Co(acac)3 adsorbed on Si-terminated CoSi2(111) precovered with 6.1 Co per nm² (1.49 nm² cell, acac: acetylacetonate) was studied in rev-vdW-DF2, where its d_min(C–Co), adsorbate C to surface Co equals 2.01 angstrom, its d_min(O–Si), adsorbate O to surface Si equals 1.84 angstrom, its d_min(O–Co), adsorbate O to surface Co equals 2.00 angstrom, its maximum C–C bond distance in the adsorbate equals 1.52 angstrom, its d_max(Co-O) within the adsorbate equals 1.95 angstrom and its d_max(C-O) within the adsorbate equals 1.44 angstrom.